Calculations on carbon at the coincidence-lattice interface between the (001) faces of Cu and TiN (0.83 nm² of interface per solute atom, surface cell ratio 13:9, relative rotation 33.7°, residual TiN strain 1.5% / 1.5%) with GGA-PBEsol (remark: not checked against measurements; an idealized interface, with no sites tried inside the TiN) yield a segregation energy from interstitial solution in bulk copper to the energetically most favourable site (negative if bound) of -1.26 eV.

With GGA-PBEsol, we obtain for H at the Σ11 (113)[1-10] symmetric tilt grain boundary in fcc Cu (one solute atom per 0.85 nm²) (remark: the same calculation in r2SCAN missed its lab check) a segregation energy from interstitial solution in bulk copper to the energetically most favourable site (negative if bound) of -0.10 eV.

With r2SCAN meta-GGA, we obtain for O at the coincidence heterointerface of Cu(111) on Si-terminated 3C-SiC(111) (preferred interstitial site, one solute in every 0.72 nm², 13:9 surface cells coincident, 13.9° twist, SiC lattice strained by -1.4% and -1.4%) (remark: not checked against measurements; an idealized interface, with no sites tried inside the SiC) a segregation energy with respect to the interstitial solute in bulk Cu (negative if bound) of -2.67 eV.